Computed values

Q: What does HSE06 on r²SCAN geometries give for an O atom (bonded to 1 In and 3 Zn; 3.75 Å from the defect) at interstitial H (charge +1; as a hydroxyl; nearest metals Zn at 2.4 Å, Zn at 2.4 Å, Ga at 2.7 Å, In at 2.9 Å and Zn at 3.4 Å) in low-density amorphous structure of InGaZnO$_{4}$ at 4.75 grams per cubic centimetre (remark: such values missed their lab check; a learned potential made the glass)?
A: The ¹⁷O C_Q is -2.77 MHz.